{"formula": "Co2N", "sg": "Pnnm", "xc": "DFT-r2SCAN", "formation energy from the elements [eV atom⁻¹]": 0.2}
{"formula": "MgSbY", "sg": "I4/mmm, no. 139", "xc": "r²SCAN+rVV10", "formation energy from the elements [eV atom⁻¹]": -0.9}
{"formula": "Fe3PdN", "sg": "Pm-3m", "xc": "DFT-r2SCAN", "formation energy from the elements [eV atom⁻¹]": -0.1}
{"formula": "F6Ga2Mn", "sg": "Pnma, no. 62", "xc": "r²SCAN+U", "formation energy from the elements [eV atom⁻¹]": -2.6}
{"formula": "Co3Ga2Mn3", "sg": "Pmmm, no. 47", "xc": "DFT-r2SCAN", "formation energy from the elements [eV atom⁻¹]": -0.2}
{"formula": "H6MgNi3", "sg": "R3, no. 146", "xc": "DFT-r2SCAN", "formation energy from the elements [eV atom⁻¹]": -0.1}
{"formula": "α-GeSe", "sg": "Pnma", "xc": "HSE06+D3", "formation energy from the elements [eV atom⁻¹]": -0.3, "expt.": "formation enthalpy = -50.3 kJ/mol, or -0.26066 eV/atom (298.15 K)"}
{"formula": "FeO8W2Y", "sg": "P-1, no. 2", "xc": "r²SCAN+U", "formation energy from the elements [eV atom⁻¹]": -2.5}
{"formula": "Cu4ZrSe4", "sg": "P2/m", "xc": "DFT-r2SCAN", "formation energy from the elements [eV atom⁻¹]": -0.6}
{"formula": "IrN2Sr2", "sg": "I4/mmm, no. 139", "xc": "DFT-r2SCAN", "formation energy from the elements [eV atom⁻¹]": -0.7}
{"formula": "Ag2BeSnTe4", "sg": "I-42m, no. 121", "xc": "r²SCAN+rVV10", "formation energy from the elements [eV atom⁻¹]": -0.2}
{"formula": "AgHg2InSe4", "sg": "Cm, no. 8", "xc": "r²SCAN+rVV10", "formation energy from the elements [eV atom⁻¹]": -0.3}
{"formula": "FeGe2Sc", "sg": "Pbam, no. 55", "xc": "DFT-r2SCAN", "formation energy from the elements [eV atom⁻¹]": -0.5}
{"formula": "GaTaV", "sg": "Imma, no. 74", "xc": "DFT-r2SCAN", "formation energy from the elements [eV atom⁻¹]": -0.3}
{"formula": "CoO4Ru", "sg": "Cmmm, no. 65", "xc": "DFT-r2SCAN", "formation energy from the elements [eV atom⁻¹]": -1.2}
{"formula": "CoCu2O5Si", "sg": "C2/m, no. 12", "xc": "r²SCAN+U", "formation energy from the elements [eV atom⁻¹]": -1.7}
{"formula": "AsAu3Se4", "sg": "Pmn2_1, no. 31", "xc": "DFT-r2SCAN", "formation energy from the elements [eV atom⁻¹]": 0.0}
{"formula": "orthorhombic erbium nickelate", "xc": "DFT-r2SCAN", "formation energy from the elements [eV atom⁻¹]": -2.6}
{"formula": "BaO4Sc2", "sg": "C2/c, no. 15", "xc": "DFT-r2SCAN", "formation energy from the elements [eV atom⁻¹]": -3.6}
{"formula": "SrIn2I8", "sg": "C2", "xc": "r²SCAN+rVV10", "formation energy from the elements [eV atom⁻¹]": -1.0}
{"formula": "As3InRh4", "sg": "Imm2, no. 44", "xc": "DFT-r2SCAN", "formation energy from the elements [eV atom⁻¹]": -0.5}
{"formula": "SeTe2", "sg": "P6_3mc, no. 186", "xc": "r²SCAN+rVV10", "formation energy from the elements [eV atom⁻¹]": 0.0}
{"formula": "In2Y3Zn", "sg": "P-3m1, no. 164", "xc": "DFT-r2SCAN", "formation energy from the elements [eV atom⁻¹]": -0.5}
{"formula": "Mn2O8Ti3", "sg": "C2/m, no. 12", "xc": "DFT-HSE06", "formation energy from the elements [eV atom⁻¹]": -2.8}
{"formula": "BiO6RuTi", "sg": "P312, no. 149", "xc": "DFT-r2SCAN", "formation energy from the elements [eV atom⁻¹]": -1.9}
{"formula": "AgSSb", "sg": "Pnma, no. 62", "xc": "DFT-HSE06", "formation energy from the elements [eV atom⁻¹]": -0.2}
{"formula": "Na2LiMg(CO3)(PO4)", "sg": "P21/m", "xc": "r²SCAN+U", "formation energy from the elements [eV atom⁻¹]": -2.4}
{"formula": "Ga2LiO8V3", "sg": "R-3m, no. 166", "xc": "DFT-HSE06", "formation energy from the elements [eV atom⁻¹]": -2.5}
{"formula": "SrCaYRuO6", "sg": "P21", "xc": "DFT-r2SCAN", "formation energy from the elements [eV atom⁻¹]": -2.7}
{"formula": "cubic antiperovskite BrK3O", "xc": "DFT-r2SCAN", "formation energy from the elements [eV atom⁻¹]": -1.5}
{"formula": "F5GeLi", "sg": "C2/c, no. 15", "xc": "DFT-r2SCAN", "formation energy from the elements [eV atom⁻¹]": -2.8}
{"formula": "Ag2Al3La", "sg": "P6/mmm, no. 191", "xc": "DFT-r2SCAN", "formation energy from the elements [eV atom⁻¹]": -0.4}